When Re_Si in zircon (ZrSiO4) is calculated with HSE, the full width at half maximum of the emission band at room temperature for hole capture at charge 0 is 0.76 eV.

We ran PBEsol ΔSCF on r²SCAN geometries on Si on La's site next to a vacancy of O in hexagonal La2O3 (P-3m1) (charge +1, on the O site with 4 La at 2.37 to 2.45 Å, atom: O with 1 Si at 1.74 Å and 3 La at 2.39 to 2.41 Å, 1.7 Å from the defect) (remark: such values missed their lab check) and found that its O 1s core-level shift relative to the same site in the perfect crystal is 0.95 eV and its O 1s binding energy minus its site-averaged value in the defect-free lattice is 1.08 eV.